DFT results

formula, space group, observed, method, enthalpy of formation [eV/atom]
BaLi2O6Si2, No. 4, -, DFT-r2SCAN, -2.93
ClNU, No. 129, -, DFT-PBE, -1.60
Th2Al3C4, P3m1, -, DFT-PBE, -0.19
Rh3Sr2, No. 64, -, DFT-PBEsol, -0.16
HgTe, No. 194, HgTe (F-43m): formation enthalpy = -33.9 kJ/mol (298 K), r2SCAN+D4, -0.03
AcFO, No. 166, -, r2SCAN+rVV10, -4.18
Ir2La2Y, No. 127, -, DFT-r2SCAN, -0.68
B2FeTi2, No. 65, -, DFT-r2SCAN, -0.73
PmNiO3, Imma, -, r2SCAN+U, -2.45
K2NiF4-type K2CoF4, I4/mmm, -, r2SCAN+U, -2.77
N6NaRb, No. 15, -, DFT-r2SCAN, -0.13
Al2MgNi4Sn, No. 123, -, DFT-r2SCAN, -0.44